At the DD-PBE0 on HSE06 geometries level, Fe on Hf's site in HfSiO4 (I41/amd) (charge 0, spin 3, about C1 symmetry, nucleus: Fe with 6 O at 1.99 to 2.14 Å, part of the defect and with the most spin) (remark: transition-metal guests' couplings missed their lab check; the ground state is unsure; the orbital term is left out, and may be large) shows an isotropic ⁵⁷Fe hyperfine coupling a of -18.8 MHz and an axial ⁵⁷Fe hyperfine coupling b (A∥ = a + 2b) of 0.18 MHz.